DFT results

formula & symmetry & case & method & remark & result \\
\hline
clean GaAs(111)A-2×2 & - & reaction Al(CH3)3(g) → Al(CH3)2* + CH3* (dissociative adsorption; Al(CH3)2 goes to the As atom and CH3 to the Ga atom) at two bonded surface atoms (bare Ga and bare As), 1.66 nm² cell & transition-state theory on RPBE//r2SCAN+rVV10 & r2SCAN+rVV10 missed its lab check on barriers & log10 of the rate of crossing the barrier in s⁻¹ (from the gas at 1 Torr, per free site, 400 °C) -4.6; log10 of the rate of crossing the barrier in s⁻¹ (from the gas at 1 Torr, per free site, 550 °C) -3.9; log10 of the rate of crossing the barrier in s⁻¹ (from the gas at 1 Torr, per free site, 700 °C) -3.3 \\
clean Ru(0001) surface & - & band of the bend of CH bonded to two C and Ru (the 7th highest in wavenumber of 7 such; 6 modes per cell) at the reacting site after the step RuCp2 → Ru(C5H5)* + C5H5*, 1.0 nm² surface cell & rev-vdW-DF2 & not checked against measurements; the product may have lower forms & infrared intensity (per cell, field normal to the surface) 41 km/mol \\
amorphous In-Ga-Zn-O (In:Ga:Zn = 3:2:1) & - & O atom (bonded to 1 In and 2 Ga; to 2 In and 1 Ga without the defect; 2.46 Å from the defect) at an O vacancy holding two H (charge 0; as two H on metals; the missing O was bonded to 2 In and 2 Ga; nearest metals Ga at 1.6 Å, Ga at 1.9 Å, In at 2.9 Å, In at 3.4 Å and In at 3.5 Å) & LAK on r2SCAN geometries & such values missed their lab check; a learned potential made the glass; includes a lasting rearrangement of the glass & quadrupole coupling C_Q of ¹⁷O 4.42 MHz \\
Pt on Ru's site in amorphous Ru72B28 & - & mean over sites & RPBE on r2SCAN geometries & not checked against measurements; a learned potential made the glass; sites were chosen for an easy hop of the host's atom & barrier to hop into a neighbouring Ru vacancy 0.54 eV \\
SiO$_{2}$ film on Si$_{3}$N$_{4}$ & - & O atom (bonded to 2 Si at 1.61 to 1.62 Å with an angle of 130°; 4.6 Å from the defect's centre; 1.6 Å into the amorphous SiO2 from the interface) at an O vacancy (charge 0; 0.2 Å into the amorphous SiO2 from the interface) in a stack & HSE06 ΔSCF & atoms' shifts narrowly missed their lab check; one small model of the interface & core-level O 1s binding-energy shift (relative to the mean line inside the amorphous SiO2 without the defect) -0.39 eV \\
amorphous indium-gallium oxide (1:1 In:Ga) & - & O atom (bonded to 1 In and 2 Ga; 3.45 Å from the defect) at interstitial H (charge +1; as a hydroxyl; nearest metals In at 2.6 Å, In at 2.6 Å, In at 3.0 Å, In at 3.4 Å and In at 3.4 Å) & LAK on r2SCAN geometries & such values missed their lab check; a learned potential made the glass & quadrupole coupling C_Q of ¹⁷O 6.42 MHz \\
zircon (O$_{4}$SiZr) & - & Al$_\text{Si}$ defect, charge +1, spin 1, about C2 symmetry, nucleus: Zr with 8 O at 2.06 to 2.30 Å, 2.22 Å from the atom with the most spin, mean of 2 alike & HSE06 hybrid DFT & a lower, rearranged state exists; the sign means little, as η is near 1 & quadrupole coupling eQVzz/h of ⁹¹Zr -15.3 MHz; field-gradient asymmetry η 0.98 \\
Ge(111), with one H on each top Ge atom & - & etch step (*Ge)3GeCl + Cl2(g) → (*Ge)2GeCl2 + *GeCl (Cl2 breaking the Ge-Ge back bond), 1.25 nm² cell & rev-vdW-DF2//r2SCAN+rVV10 & not checked against measurements & adsorption energy before reaction (negative if bound) -0.29 eV \\
Ir atom inserted into amorphous ZrSiO$_{4}$ & - & 0 charge state, average over supercells & r2SCAN meta-GGA & not checked against measurements; a learned potential made the glass; a lower path may be missing & barrier to migrate 10 Å from its lowest site 2.30 eV \\
single Hf atom on freestanding 1T-HfSe$_{2}$ monolayer with two Se vacancies at nearest sites on opposite faces & - & adatom at its binding site & r2SCAN+rVV10 & - & Bader charge of Hf 0.56 e; shortest Hf-Se distance 2.57 Å; shortest Hf-Hf distance 2.91 Å \\
free pair of neutral osmium and thallium atoms & - & in the lowest electronic state located & scalar-relativistic r2SCAN & - & energy of the next electron configuration found above the lowest (0.45 Å apart) 0.78 eV; energy of the next electron configuration found above the lowest (1 Å apart) 0.59 eV; energy of the next electron configuration found above the lowest (1.1 Å apart) 0.03 eV; energy of the next electron configuration found above the lowest (1.2 Å apart) 0.06 eV; energy of the next electron configuration found above the lowest (1.3 Å apart) 0.10 eV; energy of the next electron configuration found above the lowest (1.4 Å apart) 0.26 eV \\
hydroxylated α-cristobalite SiO$_{2}$(101) (single silanols, 4.9 OH/nm²) & - & band of the bend of OH bonded to Si (2 modes per cell) at the reacting site after the step O-H* + Si(nPr)Cl3 → O-Si(nPr)Cl2* + HCl, 1.6 nm² surface cell & rev-vdW-DF2 & not checked against measurements; the product may have lower forms; less sure, as it couples to atoms that were held & infrared intensity (per cell, field normal to the surface) 140 km/mol \\
2H-MoTe$_{2}$ & No. 194 & I$_\text{Te}$ defect & r2SCAN+rVV10 with HSE06 band edges & this method missed its lab check & highest stable charge 1 e; lowest stable charge 0.00 e \\
free-standing fluorite (Fm-3m) CeO$_{2}$(110) slab with 8 cation layers & - & after adsorption of 2 HCl per 42 Å² on each of the two surfaces & r2SCAN+rVV10 & not checked against measurements & surface stress along the cell's 5.43 Å edge (positive if tensile) -1.18 N/m; surface stress perpendicular to the cell's 5.43 Å edge (positive if tensile) 0.70 N/m; magnitude of the shear surface stress along the cell's 5.43 Å edge 0.03 N/m \\
zinc-blende InP & F-43m & Cd on In's site next to Si on In's site, charge 0, Cs symmetry, local vibrational mode: the 2nd highest of 8 found about its light atoms & PBEsol at r2SCAN's lattice & further local modes may be missing & harmonic wavenumber (64-site cell, one k-point) 400 cm-1 \\
H/Si(110) (H-capped everywhere but the reacting site) & - & band of the Si-H stretch of SiH bonded to three Si (4 modes per cell) at the reacting site after the step GeCl4(g) → GeCl3* + Cl* (at two bonded surface atoms (bare Si and bare Si)), 1.3 nm² surface cell & r2SCAN+rVV10 & the product may have lower forms & mean length of the stretching bonds 1.488 Å; Cartesian force constant between the bond's two atoms (along the bond) 16.4 eV/Å² \\